Computed values

Cu3BaO4 in Cmmm, +0.75% uniaxial strain along [001] / DFT-LDA (remark: doubtful) / computed bandgap energy: 0.00 eV
Au3NiIn2 in P3m1 / HSE06 hybrid DFT / computed bandgap energy: 0.00 eV
Ag2CuAsSe4 in Fmm2 / DFT (PBEsol) / computed bandgap energy: 0.00 eV
MgZrRhIn in F-43m / HSEsol / computed bandgap energy: 0.80 eV